Simulation summary

r2SCAN gives Cu$_{2}$HgGeSe$_{3}$S (Cm, no. 8) a root-mean-square displacement of Cu along one axis at 298 K of 0.138 angstrom, a root-mean-square displacement of Hg along one axis at 298 K of 0.153 angstrom, a root-mean-square displacement of Ge along one axis at 298 K of 0.097 angstrom, a root-mean-square displacement of Se along one axis at 298 K of 0.107 angstrom and a root-mean-square displacement of S along one axis at 298 K of 0.107 angstrom.
r2SCAN predicts that LaIr$_{2}$B$_{2}$ (Fddd, no. 70) has a root-mean-square displacement of La along one axis at 298 K of 0.086 angstrom, a root-mean-square displacement of Ir along one axis at 298 K of 0.062 angstrom and a root-mean-square displacement of B along one axis at 298 K of 0.083 angstrom.
r2SCAN predicts that La$_{4}$Pb$_{3}$ (I$\bar{4}$3d, no. 220) has a root-mean-square displacement of La along one axis at 298 K of 0.105 angstrom and a root-mean-square displacement of Pb along one axis at 298 K of 0.104 angstrom.
r2SCAN gives YSc$_{3}$(BO$_{3}$)$_{4}$ (P$\bar{1}$, no. 2) a root-mean-square displacement of Y along one axis at 298 K of 0.074 angstrom, a root-mean-square displacement of Sc along one axis at 298 K of 0.069 angstrom, a root-mean-square displacement of B along one axis at 298 K of 0.071 angstrom and a root-mean-square displacement of O along one axis at 298 K of 0.081 angstrom.
r²SCAN+rVV10 gives Sr$_{2}$YAgSe$_{4}$ (P2/m, no. 10) a root-mean-square displacement of Ag along one axis at 298 K of 0.274 angstrom, a root-mean-square displacement of Sr along one axis at 298 K of 0.103 angstrom, a root-mean-square displacement of Y along one axis at 298 K of 0.095 angstrom and a root-mean-square displacement of Se along one axis at 298 K of 0.100 angstrom.
r²SCAN+U+rVV10 gives Cs2NaVCl6 (Fm-3m) a root-mean-square displacement of Cs along one axis at 298 K of 0.143 angstrom, a root-mean-square displacement of Na along one axis at 298 K of 0.130 angstrom, a root-mean-square displacement of V along one axis at 298 K of 0.101 angstrom and a root-mean-square displacement of Cl along one axis at 298 K of 0.141 angstrom.
r2SCAN predicts that Li$_{3}$NbO$_{4}$ (P2/c, no. 13) has a root-mean-square displacement of Li along one axis at 298 K of 0.125 angstrom, a root-mean-square displacement of Nb along one axis at 298 K of 0.068 angstrom and a root-mean-square displacement of O along one axis at 298 K of 0.080 angstrom.
r2SCAN gives ErAl3(BO3)4 (R32) a root-mean-square displacement of Er along one axis at 298 K of 0.071 angstrom, a root-mean-square displacement of Al along one axis at 298 K of 0.058 angstrom, a root-mean-square displacement of B along one axis at 298 K of 0.063 angstrom and a root-mean-square displacement of O along one axis at 298 K of 0.071 angstrom.
r2SCAN gives Nd$_{2}$O$_{2}$S (P$\bar{3}$m1, no. 164) a root-mean-square displacement of Nd along one axis at 298 K of 0.065 angstrom, a root-mean-square displacement of O along one axis at 298 K of 0.078 angstrom and a root-mean-square displacement of S along one axis at 298 K of 0.078 angstrom.
r²SCAN+U predicts that NiSnF$_{6}$ (R$\bar{3}$, no. 148) has a root-mean-square displacement of Ni along one axis at 298 K of 0.085 angstrom, a root-mean-square displacement of Sn along one axis at 298 K of 0.080 angstrom and a root-mean-square displacement of F along one axis at 298 K of 0.113 angstrom.
r²SCAN+rVV10 gives Bi$_{2}$MnS$_{4}$ (Fd$\bar{3}$m, no. 227) a root-mean-square displacement of Bi along one axis at 298 K of 0.127 angstrom, a root-mean-square displacement of Mn along one axis at 298 K of 0.114 angstrom and a root-mean-square displacement of S along one axis at 298 K of 0.114 angstrom.
r2SCAN gives SnGe$_{7}$ (P$\bar{4}$3m, no. 215) a root-mean-square displacement of Sn along one axis at 298 K of 0.091 angstrom and a root-mean-square displacement of Ge along one axis at 298 K of 0.089 angstrom.
r2SCAN gives NaInS$_{2}$ (R$\bar{3}$m, no. 166) a root-mean-square displacement of Na along one axis at 298 K of 0.131 angstrom, a root-mean-square displacement of In along one axis at 298 K of 0.093 angstrom and a root-mean-square displacement of S along one axis at 298 K of 0.093 angstrom.
r2SCAN predicts that Sc$_{2}$Se$_{2}$S (C2/m, no. 12) has a root-mean-square displacement of Sc along one axis at 298 K of 0.092 angstrom, a root-mean-square displacement of Se along one axis at 298 K of 0.088 angstrom and a root-mean-square displacement of S along one axis at 298 K of 0.088 angstrom.
r2SCAN predicts that ZnGe(PO$_{4}$)$_{2}$ (C2/m, no. 12) has a root-mean-square displacement of Zn along one axis at 298 K of 0.128 angstrom, a root-mean-square displacement of Ge along one axis at 298 K of 0.062 angstrom, a root-mean-square displacement of P along one axis at 298 K of 0.061 angstrom and a root-mean-square displacement of O along one axis at 298 K of 0.079 angstrom.
r2SCAN gives BaVO$_{3}$Cl (Pnma, no. 62) a root-mean-square displacement of Ba along one axis at 298 K of 0.105 angstrom, a root-mean-square displacement of V along one axis at 298 K of 0.083 angstrom, a root-mean-square displacement of O along one axis at 298 K of 0.108 angstrom and a root-mean-square displacement of Cl along one axis at 298 K of 0.121 angstrom.